Calculated properties

Crystal & Space group & Case & Method & Remark & Result \\
\hline
trigonal V2AlF9 & P-3m1, No. 164 & vanadium-site Mn, 1 in every 6 substituted & r2SCAN & - & total spin moment ms of the cell 14 μB; maximum local spin moment 4.207 μB \\
cubic CaPd3S4 & Pm-3n, No. 223 & S-site P, 1 in every 16 substituted & r2SCAN & - & total spin moment ms of the cell 0.926 μB; maximum local spin moment 0.352 μB \\
monoclinic MgCd2Hg2Te5 & Cm, No. 8 & Cd-site Sb (site 2 of 2), 1 in every 6 substituted & LDA & doubtful & total spin moment ms of the cell 0.204 μB; maximum local spin moment 0.045 μB \\
rhombohedral InAl2BP4 & R3m, No. 160 & neutral B-site vacancy, simulation box of 32 atoms & r²SCAN+D3(BJ)-ATM & doubtful: the moment doesn't fit the electron count, so bands are partly filled on this k-mesh & total spin moment ms of the cell 1.176 μB; maximum local spin moment 0.186 μB \\
rhombohedral Al5P3AsSb & R3m, No. 160 & As-site Ge, 1 in every 4 substituted & r2SCAN & doubtful: the moment doesn't fit the electron count, so bands are partly filled on this k-mesh & total spin moment ms of the cell 0.556 μB; maximum local spin moment 0.056 μB \\
In2Ga2SeTe3 & P3m1 & Pb substituting for In (site 1 of 2), 1 in 8 & OFR2 & doubtful: the moment doesn't fit the electron count, so bands are partly filled on this k-mesh & total spin moment ms of the cell 0.557 μB; maximum local spin moment 0.131 μB \\
Hf2TiS5Se & - & Hf-site Sb (next to 6 S) in a sheet, dopant: Sb, 16.7% & sX-LDA & doubtful & total spin moment ms of the cell 1 μB \\
tetragonal GeS2 & P42/nmc, No. 137 & Ge-site Au, 1 in every 8 substituted & r2SCAN & - & total spin moment ms of the cell 1 μB; maximum local spin moment 0.103 μB \\
Na2NiFeF7 & Imma & In substituting for Ni, 1 in 4 & r²SCAN+rVV10 & not the ground state & total spin moment ms of the cell 25 μB; maximum local spin moment 4.048 μB \\
Pt3Ni5 & Cmmm & neutral O interstitial, 32-atom cell & HSE06 & doubtful & total spin moment ms of the cell 26.52 μB \\
B1 CdSe & - & Cd-site Er, 1 in every 16 substituted & HSE03 & - & total spin moment ms of the cell 2.75 μB; maximum local spin moment 2.708 μB \\
TiS3 & P21/m & Co substituting for Ti, 12.5% Co & HSE06 & - & total spin moment ms of the cell 1 μB \\
monoclinic NaY2AgSe4 & P2/m, No. 10 & Ag-site Co, 1 in every 4 substituted & LDA & - & total spin moment ms of the cell 2 μB; maximum local spin moment 1.897 μB \\
K2NaGaI4 & P2/m & Se substituting for I (next to 2 Ga, 3 K and 1 Na), 25% Se & r2SCAN & doubtful & total spin moment ms of the cell 0.200 μB; maximum local spin moment 0.067 μB \\
monoclinic Cs4CdZnPb2 & C2/m, No. 12 & Cd-site Ag, 1 in every 4 substituted & PBEsol & doubtful: the moment doesn't fit the electron count, so bands are partly filled on this k-mesh & total spin moment ms of the cell 0.750 μB; maximum local spin moment 0.061 μB \\
monoclinic Mn2SCl2 & C2/m, No. 12 & neutral Cl-on-S antisite, simulation box of 30 atoms & HSE06 & doubtful & total spin moment ms of the cell 0.000 μB; maximum local spin moment 4.477 μB \\
AgZn2MnS4 & I-42m & Se substituting for S, 1 in 16 & HSE06 & - & total spin moment ms of the cell 16 μB; maximum local spin moment 4.088 μB \\
trigonal Ga3Al3P4As2 & P3m1, No. 156 & neutral Ga-site vacancy (site 1 of 3), simulation box of 48 atoms & r2SCAN & doubtful: the moment doesn't fit the electron count, so bands are partly filled on this k-mesh & total spin moment ms of the cell 1.222 μB; maximum local spin moment 0.385 μB \\
tetragonal Zr3GeO8 & I-42m, No. 121 & Zr-site Na (8-fold site), 1 in every 6 substituted & PBEsol & - & total spin moment ms of the cell 3 μB; maximum local spin moment 0.302 μB \\
tetragonal Ca6Sn2NF & I4/mmm, No. 139 & Sn-site As, 1 in every 6 substituted & r2SCAN & doubtful & total spin moment ms of the cell 0.207 μB; maximum local spin moment 0.005 μB \\
orthorhombic Mg2MnGaN4 & Pmn21, No. 31 & neutral N-site vacancy (site 3 of 3), simulation box of 32 atoms & OFR2 & - & total spin moment ms of the cell 9 μB; maximum local spin moment 2.436 μB \\
orthorhombic FeSi2 & - & Si-site Be (site 1 of 2), dopant: Be, 3.12% & PBEsol & doubtful & total spin moment ms of the cell 0.068 μB \\
YSc2Al3N6 & P-3m1 & C substituting for N (next to 6 Al), 1 in 24 & TM & - & total spin moment ms of the cell 0.986 μB; maximum local spin moment 0.263 μB \\
orthorhombic UMnO4 & Imma, No. 74 & neutral Mn-site vacancy, simulation box of 24 atoms & r2SCAN & - & total spin moment ms of the cell 13 μB; maximum local spin moment 4.123 μB \\